Calculated properties

## InNi₂Th(001) surface (space group Pmma)
RPBE results
adsorption energy of atomic hydrogen at the GGA-RPBE level: -0.31 eV
energy of adsorption of OH (GGA-RPBE): -1.27 eV
RPBE adsorption energy of H relative to that of OH: 0.97 eV